Task: estimate the r²SCAN result for a metal with a share of the trapped electrons at an O vacancy holding one H (charge -1; with two electrons trapped on metals) in amorphous In-Ga-Zn oxide (In:Ga:Zn = 2:1:3) (remark: such values missed their lab check, which had only other elements; a learned potential made the glass; most sites may ionize in a larger cell; some sites aren't minima in HSE06; some sites include a lasting rearrangement of the glass; most sites are probably less stable than at charge +1).
Answer: ¹¹⁵In C_Q magnitude (mean of 27 In sites) 314 MHz, minimum magnitude of the ¹¹⁵In quadrupolar coupling constant C_Q over 27 In sites 158 MHz, ¹¹⁵In quadrupole coupling e²qQ/h (C_Q), largest magnitude among 27 sites occupied by In 564 MHz, 1σ width of the distribution of indium-115 quadrupolar coupling (C_Q) magnitudes over 27 In sites 104 MHz, site-averaged magnitude of C_Q for ¹¹⁵In coordinated to 3 O (4 sites) 325 MHz and site-averaged magnitude of C_Q for ¹¹⁵In coordinated to 4 O (16 sites) 309 MHz

Q: What does LAK on r2SCAN geometries give for the nearest metal to an H on metal at interstitial H (charge -1) in amorphous In-Zn oxide (In:Zn = 2:1) (remark: such values missed their lab check, which had only other elements; a learned potential made the glass; some sites aren't minima in HSE06; some sites include a lasting rearrangement of the glass; most sites probably have a lower form)?
A: The ¹¹⁵In C_Q magnitude (mean of 17 In sites) is 248 MHz, the minimum magnitude of the ¹¹⁵In quadrupolar coupling constant C_Q over 17 In sites is 151 MHz, the ¹¹⁵In quadrupole coupling e²qQ/h (C_Q), largest magnitude among 17 sites occupied by In is 398 MHz, the 1σ width of the distribution of indium-115 quadrupolar coupling (C_Q) magnitudes over 17 In sites is 75 MHz, the mean absolute value of C_Q(In-115) over the 3 sites bonded to 4 O plus 1 H is 271 MHz and the mean absolute value of C_Q(In-115) over the 14 sites bonded to 5 O plus 1 H is 243 MHz.